First-principles data

| Crystal | Symmetry | Method | Result |
|---|---|---|---|
| Ag₃Sr₂Zn₅ | Ibam | r²SCAN | ε″ (interband, 3 eV) 3.8; ε″ (interband, 5 eV) 3.6 |
| CoMnRuSn | F-43m | r²SCAN | ε″ (interband, 3 eV) 20; ε″ (interband, 5 eV) 9.3 |
| SSe₂SiY₄ | P2/m | r²SCAN | ε″ (interband, 3 eV) 6.1; ε″ (interband, 5 eV) 6.1 |
| B₂CU | R-3m | r²SCAN | ε″ (interband, 3 eV) 12; ε″ (interband, 5 eV) 8.6 |
| Ni3Sn-type Ni₃Zr | - | r²SCAN | ε″ (interband, 0.5 eV) 19; ε″ (interband, 0.75 eV) 29; ε″ (interband, 1 eV) 30; ε″ (interband, 1.25 eV) 37; ε″ (interband, 1.5 eV) 47; ε″ (interband, 2 eV) 33 |
| Mg3In2Sn2 | C2/m | r²SCAN | ε″ (interband, 0.5 eV) 38; ε″ (interband, 0.75 eV) 27; ε″ (interband, 1 eV) 28; ε″ (interband, 1.25 eV) 33; ε″ (interband, 1.5 eV) 32; ε″ (interband, 2 eV) 38 |
| Au₁₁CaPd | C2/m | r²SCAN | ε″ (interband, 0.5 eV) 60; ε″ (interband, 0.75 eV) 48; ε″ (interband, 1 eV) 41; ε″ (interband, 1.25 eV) 25; ε″ (interband, 1.5 eV) 17; ε″ (interband, 2 eV) 12 |
| AsNRuTh | P4/nmm | r²SCAN | ε″ (interband, 3 eV) 10; ε″ (interband, 5 eV) 11 |